Computed values

BeAg2PbSe4 in I-4
functional: PET-OMat-S (machine-learned potential)
formation energy: -0.3 eV per atom

Cd3Hg2Te5 in R3m
functional: DFT (r2SCAN)
formation energy: -0.4 eV per atom

Al9CuMoW in P312, No. 149
functional: MACE-MPA-0 (machine-learned potential)
formation energy: -0.2 eV per atom

AlFe3V2 in P4/mmm, No. 123
functional: PET-OMat-S (machine-learned potential)
formation energy: -0.3 eV per atom

CuGaO2 in I-42d
functional: DFT (PBEsol)
formation energy: -1.2 eV per atom

ordered Cd0.25Hg0.75S0.75Se0.25 in R3m, No. 160
functional: DFT (PBEsol)
formation energy: -0.3 eV per atom

Ca2Ga2O5 in Fmmm, No. 69
functional: DFT (r2SCAN)
formation energy: -2.6 eV per atom

GeNbSi3W in Cm, No. 8
functional: hybrid DFT (HSE06)
formation energy: -0.4 eV per atom

AlGaS4Sr in P4/nbm, No. 125
functional: hybrid DFT (HSE06)
formation energy: -1.5 eV per atom

AlGa2In3N6 in P3m1, No. 156
functional: DFT-LDA
formation energy: -0.6 eV per atom

HfPtS8Sn2 in C2/m, No. 12
functional: DFT (PBEsol)
formation energy: -0.7 eV per atom

Ca2IrH5 in I4mm
functional: DFT (PBEsol)
formation energy: -0.7 eV per atom